PBEsol on HSE06 geometries predicts that the S–vacancy complex (S(C)–V(C)) in 4H-CSi (4H polytype, charge +1, spin 1/2, on the hexagonal site of C and the quasi-cubic site of C, about Cs symmetry, nucleus: C with 4 Si at 1.87 to 2.01 Å, 3.46 Å from the atom with the most spin, mean of 2 alike) has an isotropic ¹³C hyperfine coupling constant of 31.8 MHz, an anisotropic ¹³C HFC A_aniso (A∥ = A_iso + 2A_aniso) of 4.50 MHz and a net unpaired spin inside the atomic Voronoi polyhedron of 0.048 electrons.
PBEsol on HSE06 geometries gives substitutional Co (Co(C)) in cubic diamond (C) (charge 0, spin 1/2, about C2v symmetry, nucleus: C with 4 C at 1.54 to 1.55 Å, 2.99 Å from the atom with the most spin, mean of 4 alike) an isotropic ¹³C hyperfine coupling constant of 4.94 MHz, an anisotropic ¹³C HFC A_aniso (A∥ = A_iso + 2A_aniso) of 0.73 MHz and a net unpaired spin inside the atomic Voronoi polyhedron of 0.005 electrons.